Computed values

SrLaGaS4 [P21/m]
functional: r²SCAN+rVV10
mean Bader basin volume (Sr): 19.2 Å³
mean Bader basin volume (La): 20.9 Å³
mean Bader basin volume (Ga): 11.4 Å³
mean Bader basin volume (S): 29.7 Å³

monoclinic Ca2Ni3Zn2 [C2/m]
functional: DFT-r2SCAN
colour CIELAB (L*): 81
colour CIELAB (a*): 0.00
colour CIELAB (b*): 2
colour CIELAB (C*): 2

orthorhombic LaAg2Ga [Amm2]
functional: DFT-r2SCAN
permittivity at 633 nm (ε1): -5.4
permittivity at 633 nm (ε2): 21

rhombohedral Cs2NaSc3F12 [R-3m]
functional: DFT-r2SCAN
field gradient Vzz (Cs): 1.46 ×10²¹ V/m²
field gradient's asymmetry (Cs): 0.00
quadrupole coupling size (Cs): 0.121 MHz
highest NQR line (Cs): 0.026 MHz
field gradient Vzz (Na): 0.80 ×10²¹ V/m²
field gradient's asymmetry (Na): 0.00

rhombohedral Sc4Cu3Ga [R-3m]
functional: DFT-r2SCAN
mean Bader charge (Sc): 1.49 e
mean Bader charge (Cu): -1.47 e
mean Bader charge (Ga): -1.55 e

tetragonal Y2AgO4 [I4/mmm]
functional: DFT-r2SCAN
unscreened plasma energy of free electrons: 3.70 eV
least unscreened plasma energy over polarisations: 0.01 eV
lowest plasmon: 2.03 eV
interband onset: 4.24 eV
width of clear window above plasmon: 2.21 eV
sunlight absorbed by an opaque piece: 58 %

BaCuScTe2S [Cmcm]
functional: r²SCAN+rVV10
calculated least direct gap: 0.92 eV
calculated band gap with spin-orbit coupling: 0.41 eV

orthorhombic (NH4)2CrCl5·H2O [Pnma]
functional: r²SCAN+U+rVV10
energy above hull: 0.0 meV/atom
density: 2.08 g/cm³

trigonal BaAlOsO6 [P312]
functional: DFT-r2SCAN
electron effective mass: 9.60 m_e

La5CuAg4 [P4/mmm]
functional: DFT-r2SCAN
shear modulus: 18.6 GPa
Young's modulus: 50.0 GPa
Poisson ratio: 0.35
density: 7.30 g/cm³
hydrostatic bulk modulus: 54.5 GPa
universal anisotropy index: 0.23

BaNiScSe3 [P-1]
functional: r²SCAN+rVV10 shifted to the HSE06 gap
refractive index at 589 nm (at 28° from a): 2.52
refractive index at 589 nm (at 36° from b): 2.81
refractive index at 589 nm (at 58° from b): 3.22

Mn2AuGe2 [Pmma]
functional: DFT-r2SCAN
net spin moment (with spin-orbit coupling): 3.20 μB per formula unit

tetragonal SrAgSF [P4/nmm]
functional: DFT-r2SCAN
volume: 18.8 Å³/atom

triclinic C15H11AgCl3N5O3 [P-1]
functional: r²SCAN+rVV10
gap slope with pressure: -15.5 meV/GPa
calculated gap slope with log volume: 0.25 eV
calculated least direct gap slope with log volume: 0.22 eV
hydrostatic bulk modulus: 15.9 GPa

LaCuO3 [Pnma]
functional: r²SCAN shifted to the HSE06 gap
calculated onset above band gap: 0.57 eV
onset of direct absorption at 10 per μm: 2.29 eV
direct absorption at 589 nm: 0.00 per μm
efficiency of an ideal solar cell 0.5 μm thick by direct absorption: 12.3 %

orthorhombic AgBiZnO4 [Imma]
functional: DFT-r2SCAN
mean Bader charge (Ag): 0.70 e
mean Bader charge (Bi): 2.46 e
mean Bader charge (Zn): 1.36 e
mean Bader charge (O): -1.13 e